When the surface dissociation step O2(ad) → 2 O(ad) on ruthenium(0001) with a pre-existing oxygen coverage of 11.8 atoms per nm² (simulation cell of 1.02 nm² in the surface plane) is calculated with r²SCAN+rVV10//rev-vdW-DF2 (remark: the same calculation in rev-vdW-DF2 missed its lab check on clean surfaces' barriers), the reaction barrier measured from the adsorbed reactant is 0.25 eV and the reverse Ea relative to isolated adsorbed products is 3.09 eV.
When the splitting of surface-bound Mo(N(CH3)2)4 into the adsorbates Mo(CH3NCH2)(N(CH3)2)3 and H on the (110) face of molybdenum carrying 9.1 preadsorbed carbon atoms per nm² (simulation cell of 1.75 nm² in the surface plane) is calculated with RPBE//rev-vdW-DF2 (remark: the surface itself rearranges; the layer rearranges into a lower form than its reference; it may split as it lands; the layer has a lower arrangement that the search missed; counts from the reactant's rearranged layer; may include a further rebuilding of the surface), the reaction barrier measured from the adsorbed reactant is 0.88 eV.